First-principles data

rev-vdW-DF2 gives SiH2Cl2* dissociation to SiH2Cl* + Cl* over Si-precovered, Si-terminated NbSi2(10-12) (13.7 adatoms/nm²) (slab area 1.53 × 10⁻¹⁴ cm² per cell) (remark: this method missed its lab check on clean surfaces' barriers; the layer has a lower arrangement that the search missed; it binds differently on the clean surface) a change in apparent activation energy relative to the clean surface, both measured from the gas phase of 0.90 eV.
rev-vdW-DF2 gives the AlCl3* → AlCl2* + Cl* step on an Al3Sc(111) slab with Al/Sc termination and 2.5 acac per nm² already adsorbed (2.03 nm² cell, acac: acetylacetonate) (remark: this method missed its lab check on clean surfaces' barriers; the barrier may be too high, as the path starts above the reactants' lowest state; the clean surface's cell may differ in width) a change in apparent activation energy relative to the clean surface, both measured from the gas phase of 0.40 eV.
optB88-vdW//rev-vdW-DF2 gives the reaction RuCp2* → Ru(Cp)* + (Cp)* on Ru(10-15) precovered with 8.9 CO per nm² (1.69 nm² cell) (remark: the same calculation in rev-vdW-DF2 missed its lab check on clean surfaces' barriers; the saddle has no imaginary mode on a rigid slab) a change in apparent activation energy relative to the clean surface, both measured from the gas phase of 2.48 eV.
RPBE//rev-vdW-DF2 predicts that the reaction Cu(P(CH3)3)(acac)* → Cu(P(CH3)3)* + acac* on Al-terminated θ-CuAl2(001) precovered with 1.6 acac per nm² (1.83 nm² cell, acac: acetylacetonate) (remark: the layer rearranges into a higher form than its reference, and a lower one may exist; only an estimate, as no saddle converged; the clean surface's value is doubtful) has a change in apparent activation energy relative to the clean surface, both measured from the gas phase of 0.96 eV.
RPBE//rev-vdW-DF2 gives the surface reaction RhH(PF3)4(ads) → RhH(PF3)3(ads) + PF3(ads) on CO-covered Rh(111) (5.7 CO per nm²) (slab area 1.57 × 10⁻¹⁴ cm² per cell) (remark: it binds differently on the clean surface; the clean surface's value is doubtful) a change in apparent activation energy relative to the clean surface, both measured from the gas phase of 0.84 eV.
r2SCAN+rVV10//rev-vdW-DF2 predicts that the reaction H2* → 2 H* on Mo(110) precovered with 1.7 PhMe per nm² (slab area 1.75 × 10⁻¹⁴ cm² per cell) (remark: the same calculation in rev-vdW-DF2 missed its lab check on clean surfaces' barriers; the search may have missed a lower arrangement of the layer; the clean surface's cell may differ in width) has a change in apparent activation energy relative to the clean surface, both measured from the gas phase of 0.02 eV.
RPBE//rev-vdW-DF2 predicts that the bond-breaking step IrF6* → IrF5* + fluorine adatom on iridium (211) with a preadsorbed NH density of 7.3 nm⁻² (slab area 1.09 × 10⁻¹⁴ cm² per cell) (remark: the layer rearranges into a higher form than its reference, and a lower one may exist; the clean surface's value is doubtful) has a change in apparent activation energy relative to the clean surface, both measured from the gas phase of 1.14 eV.
r2SCAN+rVV10//rev-vdW-DF2 predicts that the elementary step SiCl4* → SiCl3* + Cl* on the Pt-precovered (17.7 per nm²) Si-terminated PtSi(011) surface, axes b < a < c (slab area 1.58 × 10⁻¹⁴ cm² per cell) (remark: the same calculation in rev-vdW-DF2 missed its lab check on clean surfaces' barriers; the saddle is mainly another motion than the bond's breaking; it binds differently on the clean surface) has a change in apparent activation energy relative to the clean surface, both measured from the gas phase of -0.70 eV.
optB88-vdW//rev-vdW-DF2 predicts that the reaction AlH(CH3)2* → AlH(CH3)* + CH3* on Al-terminated Al3Ti(110) whose surface already holds 3.6 CH3CH(CH3)O per nm² (slab area 1.4 × 10⁻¹⁴ cm² per cell) (remark: the same calculation in rev-vdW-DF2 missed its lab check on clean surfaces' barriers; the layer rearranges into a higher form than its reference, and a lower one may exist; only an estimate, as no saddle converged; the clean surface's value is doubtful) has a change in apparent activation energy relative to the clean surface, both measured from the gas phase of 0.51 eV.
optB88-vdW//rev-vdW-DF2 predicts that the reaction Ni(EtCp)2* → Ni(cyclo[C(CHCH3)CHCHCHCH])(EtCp)* + H* on Ni/Si-terminated NiSi(111) precovered with 7.8 Ni per nm² (1.54 nm² cell) (remark: the same calculation in rev-vdW-DF2 missed its lab check on clean surfaces' barriers; the clean surface was searched harder than the layer; it binds differently on the clean surface) has a change in apparent activation energy relative to the clean surface, both measured from the gas phase of -0.67 eV.
rev-vdW-DF2 predicts that H transfer to the surface (SiH2I2* → SiHI2* + H*) on the Si-terminated (112) slab of tetragonal WSi2 with a preadsorbed I layer of 5.6 atoms nm⁻² (slab area 1.24 × 10⁻¹⁴ cm² per cell) (remark: this method missed its lab check on clean surfaces' barriers; the layer has a lower arrangement that the search missed; the barrier may be too high, as the path starts above the reactants' lowest state; the surface itself rearranges; the layer rearranges into a higher form than its reference, and a lower one may exist; may include a further rebuilding of the surface; a lower path, on which other bonds change too, may exist; it binds differently on the clean surface) has a change in apparent activation energy relative to the clean surface, both measured from the gas phase of 2.27 eV.
rev-vdW-DF2 gives the reaction SiH2Cl2* → SiHCl2* + H* on Si-terminated CoSi2(111) precovered with 0.7 iPr-dad per nm² (1.49 nm² cell, iPr-dad: 1,4-diisopropyl-1,4-diazabutadiene) (remark: this method missed its lab check on clean surfaces' barriers; the saddle is mainly another motion than the bond's breaking; the clean surface's cell may differ in width; the clean surface's value is doubtful) a change in apparent activation energy relative to the clean surface, both measured from the gas phase of -0.07 eV.
RPBE//rev-vdW-DF2 gives SiH2I2* dissociation to SiHI2* + H* over Si-precovered, Si-terminated Mo3Si(110) (8.9 adatoms/nm²) (slab area 1.35 × 10⁻¹⁴ cm² per cell) (remark: DFT didn't follow the whole path; it binds differently on the clean surface) a change in apparent activation energy relative to the clean surface, both measured from the gas phase of 1.55 eV.